DFT results

formula & case & theory & remark & result \\
\hline
a-Al$_{2}$O$_{3}$ with OH coverage of 7.2 nm⁻² & surface O atom (bonded to H, and to Si of the adsorbate; donating an H bond to O; 0.1 Å below the adsorbate-free surface's top heavy atom) beside reacted SiBr4 (split into Br3HOSi (with OH from the slab, with no bond to the surface) and Br (on Al)), coverage 0.90 per nm² & r2SCAN+rVV10 & one small patch, and a learned potential made the glass; the surface is metastable, as it has a lower form; other products may be lower & oxygen–hydrogen bond length 1.00 Å; length of the O-Si bond to the adsorbed species 1.59 Å; H-to-acceptor separation in the H bond donated to oxygen 1.65 Å \\
amorphous SiO$_{2}$ surface with Si-CH$_{3}$ species at an areal density of 4.1 nm⁻² & O atom (in OH; bonded to H, and to Si of the surface) of reacted OH (bonded to the surface, from which CH3 came loose), coverage 0.69 per nm² & r2SCAN+rVV10 & one small patch, and a learned potential made the glass; other products may be lower & oxygen–hydrogen bond length 0.96 Å; length of the O-Si bond to the substrate 1.64 Å; Δz above the uppermost heavy atom of the adsorbate-free surface -1.8 Å \\